With HSE06-D3(BJ)//r²SCAN+rVV10, we obtain for the reaction MoOCl4 → MoOCl2* + Cl* + Cl* (in which further bonds part too, opening one of the surface's Si-O bonds) on dried amorphous SiO2, with strained, exposed Si and 1.4 free OH per nm² (1.45 nm² cell) (remark: r2SCAN+rVV10 missed its lab check on barriers; a lower path may exist; one patch of a glass that a learned potential made; the slab has a lower form) a transition-state energy relative to the adsorbed state of 0.03 eV and a transition-state level, with the zero of energy at the separated reactants of -0.89 eV.